Calculated properties

KCN [Cc], at 2 GPa by HSE06 -> theoretical lowest direct bandgap 6.545 eV, median of the optical transition energies 12.12 eV
4H-zinc sulphide, +5.4% shear strain between [0001] and [1-100] by HSE06 -> theoretical lowest direct bandgap 3.217 eV, elastic strain energy 5.393 meV per atom, σ_shear 1.591 GPa [measured: unstrained ZnS (4H, P63mc): band gap 3.85 eV]
C22H24S2 [P-1] by GW (G0W0@r²SCAN) -> theoretical lowest direct bandgap 4.610 eV
Mo3S4Se2 [P3m1] by r²SCAN+D3(BJ) -> theoretical lowest direct bandgap 0.939 eV